DFT results

LDA predicts that C2 Fe1 Sc1 [Amm2, No. 38] has a mean density of states in a window of roughly ±0.2 eV centred on EF of 0.614 states/eV per atom, a ⟨vF⟩ of 2.292 10⁵ m/s, a spin polarization near the Fermi level of -19.46 %, a highest spin moment of any atom of 0.578 μB and a local orbital moment on the most magnetic species of 0.019 μB. In the lab, Pt3 Si1 (phase not stated) shows a formation enthalpy of -0.5464 eV/atom. MACE-MPA-0 (machine-learned potential) predicts that Pt3 Si1 [Pm3̄m, No. 221] has a heat of formation of -0.34 eV atom⁻¹. LDA gives Ba2GeS3 [C2/c] a calculated electronic band gap of 1.71 eV. HSE06 gives Ag1 Cs1 P1 Rb1 [P2₁/m, No. 11] a heat of formation of -0.33 eV atom⁻¹. r2SCAN predicts that Cr1 Ga1 [Pm3̄m, No. 221] (+1.6% uniaxial strain along [111]) has a mean density of states in a window of roughly ±0.4 eV centred on EF of 0.356 states/eV per atom, a highest spin moment of any atom of 3.677 μB, a strain energy of 2.071 meV atom⁻¹ and a uniaxial stress (+ tensile, − compressive) of 2.815 GPa. LDA gives Co4 Ta2 W3 [P3̄m1, No. 164] (remark: doubtful: it includes the strain energy of another functional's geometry) a heat of formation of 0.14 eV atom⁻¹. PET-MAD-S 1.6+D3(BJ) (machine-learned potential) gives C₄H₃BrN₂ [P2₁/c, No. 14] (remark: without LO-TO splitting) a highest phonon wavenumber at q = 0 (without LO–TO splitting) of 3151 cm-1. LDA gives As1 S2 [C2/m, No. 12] a calculated electronic band gap of 0.45 eV. MACE-MPA-0 (machine-learned potential) predicts that In1 Pb2 [I4/mmm, No. 139] has a heat of formation of 0.01 eV atom⁻¹. PBEsol+SOC gives Fe2 Pt7 [Fmmm, No. 69] a mean density of states in a window of roughly ±0.2 eV centred on EF of 0.862 states/eV per atom, a highest spin moment of any atom of 3.033 μB and a maximum absolute m_orb over all atomic sites of 0.063 μB. r2SCAN predicts that F3 In1 K1 [R3̄, No. 148] (remark: doubtful) has a harmonic mean of the directional hole effective masses of 2.160 m_e. MACE-MPA-0 (machine-learned potential) gives Hf5Zr3N8 [P2/m] (-2.25% biaxial strain in the (001) plane) a strain energy of 16.23 meV atom⁻¹ and an average of the two in-plane principal stresses (tension taken as positive) of -9.983 GPa. PBEsol gives Nb3 Rh4 V1 [I4/mmm, No. 139] a cell parameter a of 5.591 angstrom, a c-axis lattice parameter of 7.587 angstrom, a ρ_calc of 10.38 g/cm3 and an average nearest-neighbor distance ⟨dNN⟩ of 2.739 angstrom. HSE06 predicts that Nb1 Zr8 [I4/mmm, No. 139] has a calculated electronic band gap of 0.00 eV. HSEsol predicts that Bi1 Ce1 Te1 [P4/nmm, No. 129] has a magnetization M of 0.34 μ_B/atom. PET-OMat-S (machine-learned potential) predicts that ScPt3Ge [P4mm] has a modulus of rigidity (Hill average) of 50.51 GPa, a modulus of elasticity (Hill average) of 133.1 GPa, an elastic modulus C11 of 191.6 GPa, an elastic modulus C12 of 110.2 GPa, an elastic modulus C13 of 73.92 GPa and an elastic modulus C33 of 199.8 GPa.